Calculated properties

PBE0-D3(BJ)//ωB97X-D3(BJ) gives the unimolecular decomposition of WO2H(g) to WO2(g) and H(g) (remark: not checked against measurements) a bond dissociation energy (BDE) at 0 K of 3.28 eV. CCSD(T)//ωB97X-D3(BJ) gives the unimolecular decomposition of MnO3Cl(g) to MnO3(g) and Cl(g) (remark: not checked against measurements; some of this molecule's thresholds have a large triples correction; spin-contaminated) a bond dissociation energy (BDE) at 0 K of 3.06 eV.